First-principles data

| Formula | Space group | System | Method | Remark | Result |
|---|---|---|---|---|---|
| wurtzite aluminum nitride | - | Si-for-Al substitution next to a N monovacancy (Si_Al–V_N) | r²SCAN | - | association energy (energy cost of separating the pair) for (Si_Al–V_N)^•• formed from Si_Al^• + V_N^• -0.86 eV; association energy (energy cost of separating the pair) for (Si_Al–V_N)^• formed from Si_Al^• + V_N^× 0.23 eV; association energy (energy cost of separating the pair) for (Si_Al–V_N)^× formed from Si_Al^• + V_N′ 1.28 eV; association energy (energy cost of separating the pair) for (Si_Al–V_N)′ formed from Si_Al^• + V_N′′ 1.82 eV; association energy (energy cost of separating the pair) for (Si_Al–V_N)′′′ formed from Si_Al′ + V_N′′ 2.62 eV |
| cubic yttrium oxide | Ia-3 | Ca-for-Y substitution next to a Ge-for-Y substitution (Ca_Y–Ge_Y) | HSE | the host may rearrange around Ca_Y(+1) | association energy (energy cost of separating the pair) for (Ca_Y–Ge_Y)^•• formed from Ca_Y^• + Ge_Y^• 0.94 eV |
| m-zirconia | - | Ti-for-Zr substitution next to an interstitial F atom (Ti_Zr–F_i) | HSE | the host may rearrange around Ti_Zr–F_i(0); Ti_Zr–F_i can rearrange into a lower defect; the host may rearrange around F_i(0); F_i can rearrange into a lower defect | association energy (energy cost of separating the pair) for neutral pair from neutral constituents 0.22 eV |
| baddeleyite-type hafnium oxide | - | Ba-for-Hf substitution next to a Sn-for-Hf substitution (Ba_Hf–Sn_Hf) | r²SCAN | - | association energy (energy cost of separating the pair) for (Ba_Hf–Sn_Hf)′ formed from Ba_Hf′ + Sn_Hf^× 0.53 eV; association energy (energy cost of separating the pair) for (Ba_Hf–Sn_Hf)′′ formed from Ba_Hf′′ + Sn_Hf^× 0.32 eV |
| HfSiO4 | I41/amd | Al on Si's site next to Ti on Hf's site | HSE | - | association energy (energy cost of separating the pair) for (Al_Si–Ti_Hf)^•• formed from Al_Si^• + Ti_Hf^• 0.35 eV; association energy (energy cost of separating the pair) for (Al_Si–Ti_Hf)^• formed from Al_Si^• + Ti_Hf^× 0.35 eV; association energy (energy cost of separating the pair) for (Al_Si–Ti_Hf)^× formed from Al_Si^× + Ti_Hf^× 0.24 eV; association energy (energy cost of separating the pair) for (Al_Si–Ti_Hf)′ formed from Al_Si′ + Ti_Hf^× 0.19 eV; association energy (energy cost of separating the pair) for (Al_Si–Ti_Hf)′′ formed from Al_Si′ + Ti_Hf′ -0.35 eV; association energy (energy cost of separating the pair) for (Al_Si–Ti_Hf)′′′ formed from Al_Si′ + Ti_Hf′′ -0.75 eV |
| bixbyite indium oxide | Ia-3 | W-for-In substitution next to a Zr-for-In substitution (W_In–Zr_In) | r²SCAN | - | association energy (energy cost of separating the pair) for (W_In–Zr_In)^•••• formed from W_In^••• + Zr_In^• -0.90 eV |
| zinc-blende aluminum arsenide | F-43m | Be-for-Al substitution next to an As monovacancy (Be_Al–V_As) | HSE | the host may rearrange around Be_Al–v_As(-2) | association energy (energy cost of separating the pair) for (Be_Al–V_As)′′ formed from Be_Al′ + V_As′ -0.20 eV |
| wurtzite GaN | P63mc | Cd on Ga's site next to S on N's site | HSE | - | association energy (energy cost of separating the pair) for (Cd_Ga–S_N)^• formed from Cd_Ga^× + S_N^• 0.15 eV; association energy (energy cost of separating the pair) for (Cd_Ga–S_N)^× formed from Cd_Ga′ + S_N^• 0.57 eV |
| alpha-alumina | - | N-for-O substitution next to a Zr-for-Al substitution (N_O–Zr_Al) | HSE | - | association energy (energy cost of separating the pair) for (N_O–Zr_Al)^•• formed from N_O^• + Zr_Al^• -0.05 eV; association energy (energy cost of separating the pair) for (N_O–Zr_Al)^• formed from N_O^× + Zr_Al^• 0.12 eV; association energy (energy cost of separating the pair) for (N_O–Zr_Al)^× formed from N_O′ + Zr_Al^• 0.94 eV; association energy (energy cost of separating the pair) for (N_O–Zr_Al)′ formed from N_O′ + Zr_Al^× 0.17 eV; association energy (energy cost of separating the pair) for (N_O–Zr_Al)′′ formed from N_O′ + Zr_Al′ -0.55 eV |
| α-quartz silica | P3_221 | C-for-Si substitution next to a Sn-for-Si substitution (C_Si–Sn_Si) | HSE | the host may rearrange around C_Si–Sn_Si(-2); some electrons of C_Si(-2) may be the host's own; the host may rearrange around C_Si(-2) | association energy (energy cost of separating the pair) for Fermi energy at the conduction band edge 2.52 eV |
| cuprite (cuprous oxide) | - | Cl-for-O substitution next to a Mg-for-Cu substitution (Cl_O–Mg_Cu) | r²SCAN | Cl_O–Mg_Cu can rearrange into a lower defect | association energy (energy cost of separating the pair) for (Cl_O–Mg_Cu)^•• formed from Cl_O^• + Mg_Cu^• -0.02 eV; association energy (energy cost of separating the pair) for (Cl_O–Mg_Cu)^• formed from Cl_O^× + Mg_Cu^• 0.47 eV |
| monoclinic HZO | Pc | Si-for-Hf substitution next to an O monovacancy (Si_Hf–V_O), ordered alloy | HSE | - | association energy (energy cost of separating the pair) for (Si_Hf–V_O)^•• formed from Si_Hf^× + V_O^•• 1.37 eV; association energy (energy cost of separating the pair) for (Si_Hf–V_O)^× formed from Si_Hf^× + V_O^× 0.70 eV; association energy (energy cost of separating the pair) for (Si_Hf–V_O)′ formed from Si_Hf′ + V_O^× 0.86 eV |
| h-boron nitride | P6_3/mmc | Al-for-B substitution next to a N-on-B antisite defect (Al_B–N_B) | HSE | N_B(+2) may not be converged | association energy (energy cost of separating the pair) for (Al_B–N_B)^•• formed from Al_B^× + N_B^•• 0.94 eV |
| diamond cubic silicon | Fd-3m | Sn substitutional next to the Si self-interstitial (Sn_Si–Si_i) | HSE | - | association energy (energy cost of separating the pair) for (Sn_Si–Si_i)^•• formed from Sn_Si^× + Si_i^•• 0.11 eV; association energy (energy cost of separating the pair) for (Sn_Si–Si_i)^× formed from Sn_Si^× + Si_i^× -0.05 eV; association energy (energy cost of separating the pair) for (Sn_Si–Si_i)′ formed from Sn_Si^× + Si_i′ -0.07 eV |
| 2H-MoS2 | P63/mmc | F on S's site next to a vacancy of Mo | HSE | v_Mo(-3) may not be converged | association energy (energy cost of separating the pair) for Fermi energy at the conduction band edge 2.13 eV |
| rutile titanium dioxide | P4_2/mnm | Al-for-Ti substitution next to a F-for-O substitution (Al_Ti–F_O) | HSE | sensitive to the host's soft mode | association energy (energy cost of separating the pair) for Fermi level at the host's own trapped hole's level 0.00 eV; association energy (energy cost of separating the pair) for Fermi energy at mid-gap 0.13 eV; association energy (energy cost of separating the pair) for Fermi level at the host's own trapped electron's level 0.09 eV; association energy (energy cost of separating the pair) for neutral pair from neutral constituents 2.92 eV |